formula & space group & case & theory & remark & result \\
\hline
Sc$_2$CoGa & Fm$\bar{3}$m & - & LDA (VWN) & not the ground state & density of states within about 0.4 eV of the Fermi energy 0.726 states/eV per atom; largest local magnetic moment (spin contribution) 0.000 μB \\
C15 TiCo2 & Fd-3m & As substituting for Ti, 1 in 8 & MS-PBEl & - & density of states within about 0.4 eV of the Fermi energy 0.908 states/eV per atom; spin polarization around the Fermi energy -22.62 %; net magnetic moment of the simulation cell (spin only) 15.08 μB; largest local magnetic moment (spin contribution) 1.265 μB \\